SiO2 on polar 4H-SiC surfaces, Si atom (bonded to 4 C at 1.84 to 1.88 Å; bonded to the added C; 5.8 Å into the 4H-SiC from the interface at the Si face (0001) of 4H-SiC) at interstitial C (charge +1; spin moment 1 μB; 6.8 Å into the 4H-SiC from the interface at the Si face (0001) of 4H-SiC) in a stack
functional: HSE06 ΔSCF
remark: atoms' shifts narrowly missed their lab check; one small model of the interface; the mean of any spin-split line; the frozen core made Si's shifts 12% too large in test molecules
Si 2p core-level shift relative to the mean binding energy inside defect-free 4H-SiC: 0.51 eV

SiTi (Pnma, #62), vacancy-assisted Cr migration, on Ti's site, paired with a vacancy of Ti, axes b < c < a
functional: optB86b-vdW on r2SCAN geometries
Cr magnetic moment at the saddle point: 1.34 Bohr magnetons

β-Si3N4(0001) with respective NH2 and NH surface densities of 6.0 and 6.0 nm⁻², reaction N-H* + N-Sn(NMe2)3* → (N)2Sn(NMe2)2* + HNMe2 (later ligand exchange; following N-H* + Sn(NMe2)4 → N-Sn(NMe2)3* + HNMe2; the grafted Sn is bonded to one NH of the surface), 1.50 nm² cell
functional: transition-state theory on HSE06-D3(BJ)//r2SCAN+rVV10
remark: r2SCAN+rVV10 missed its lab check on barriers; may be largely strain
base-10 logarithm of the rate constant in s⁻¹ for crossing the activation barrier at 100 °C: -3.6
base-10 logarithm of the rate constant in s⁻¹ for crossing the activation barrier at 200 °C: -0.2
base-10 logarithm of the rate constant in s⁻¹ for crossing the activation barrier at 300 °C: 2.1
base-10 logarithm of the rate constant in s⁻¹ for crossing the activation barrier at 400 °C: 3.6

GeO2/Ge(001), O atom (bonded to 1 H at 1.00 Å and 2 Ge at 1.81 to 2.06 Å; bonded to the added H; 1.9 Å into the amorphous GeO2 from the interface) at interstitial H (charge -1; 1.0 Å into the amorphous GeO2 from the interface) in a stack
functional: PBEsol ΔSCF on HSE06 geometries
remark: atoms' shifts narrowly missed their lab check; one small model of the interface; includes a wider rearrangement of the stack; atoms move off their sites; the H stays a proton, with its electrons on the stack's own atoms
oxygen 1s binding energy minus its average over the interior of the amorphous GeO2 lacking the defect: -0.06 eV
O 1s initial-state shift with respect to the average binding energy in the interior of the amorphous GeO2 without the defect: 0.41 eV
core-hole relaxation contribution to the O 1s chemical shift vs. the defect-free a-GeO2 interior average: -0.47 eV

3C-GaP, As atom occupying a Ga lattice site (As_Ga), net spin 0 μB at charge 0 and 1 μB at charge -1
functional: HISS
remark: such barriers missed their lab check, and real ones can be far lower
classical barrier for electron capture at charge state 0 (configuration-coordinate diagram): 0.07 eV

InN (P63mc) with S on 2.78% of the N sites (8.9×10²⁰ cm⁻³), periodic array of neutral dopants, at the undoped r2SCAN lattice, no spin-orbit coupling
functional: LAK on r2SCAN geometries
remark: the same calculation in HSE06 missed its lab check
optical band gap widening of the undoped host with the same number of electrons in the rigid-band model: 1.673 eV
Drude effective mass of the dopant-free host with as many conduction electrons, modelled with rigid bands: 0.413 m_e
bare plasma energy for the same number of electrons in the rigid bands of the undoped host: 1.72 eV

Pca2₁ ZrO2:N (3.12% anion-site substitution, 1.56% of O sites vacant for charge compensation), (001) film at -2% biaxial strain, Zr32O61N2 cell, uniform polarization reversal through the tetragonal structure
functional: r²SCAN
remark: the same calculation in r2SCAN+rVV10 missed its lab check; real films switch at far lower fields
theoretical intrinsic coercivity from the steepest slope of the polarization-reversal path, forward: 9.1 MV/cm
intrinsic coercive field from the maximum slope of the switching path, backward: 6.4 MV/cm

Re (P63/mmc, #194), unsupported Ø 0.46 nm nanowire with [0001] axial orientation, made, 5 atoms per repeat, 300 K, current along the wire
functional: RPBE on rescaled r2SCAN geometries
remark: not checked against measurements; the relaxation wasn't fully converged; very sensitive to the Fermi level
Sharvin conductance: 0.692 G₀
conductance per unit cross-section in the ballistic limit: 0.320 ×10¹⁵ S/m²
ballistic conductance per unit area relative to bulk: 0.215
fraction of bulk conductivity at the same constant scattering time: 0.0585
G↑/(G↑ + G↓) in the ballistic limit (↑ = majority spin): 7 %

MoF5 on the (110) surface of molybdenum precovered with 14.3 aluminum atoms per nm², 1.12 nm² cell
functional: rev-vdW-DF2
remark: this method missed its lab check on clean surfaces; an adsorbed state may be short-lived; it may split as it lands
E_ads (negative if bound): -3.63 eV
shift in adsorption energy vs. the clean surface (positive if weaker): 0.37 eV

non-crystalline SiC hydrogenated to 42 at.% H (cell formula Si40C44H60), reaction Si-C + CH3OH → Si-OCH3 + H-C of one molecule with one Si-C bond, at one 1.88 Å bond picked as typical, with the attacked Si bonded to 3 C and 1 Si, and the leaving C to 2 H and 2 Si at angles of 101°, 113° and 116° to the bond
functional: PBE0-D3(BJ) on r2SCAN+rVV10 geometries
remark: the same calculation in r2SCAN+rVV10 missed its lab check on reaction energies; the glass is a bond-switching model
energy of reaction from the separated gas molecule and glass, negative when energetically favored: 0.36 eV

rutile O2Ti (P42/mnm, #136), Os atom occupying a Ti lattice site (Os_Ti), charge +3, spin 1/2, about D2h symmetry, nucleus: O with 1 Os at 1.88 Å and 2 Ti at 2.07 to 2.09 Å, 1.88 Å from the atom with the most spin, mean of 4 alike
functional: HSE06
smallest-magnitude principal value of the ¹⁷O hyperfine tensor: 9.55 MHz
¹⁷O A-tensor eigenvalue of intermediate magnitude: 12.5 MHz
oxygen-17 hyperfine interaction tensor eigenvalue farthest from zero: -32.2 MHz
core-polarization contribution to the ¹⁷O isotropic hyperfine coupling constant: 9.45 MHz

monoclinic HfO2 (P21/c), In on Hf's site next to interstitial Cu, charge 0, atom: In with 7 O at 2.13 to 2.47 Å and 1 Cu at 2.46 Å, part of the defect
functional: r²SCAN
net Bader charge on In in the ground state: 1.96 e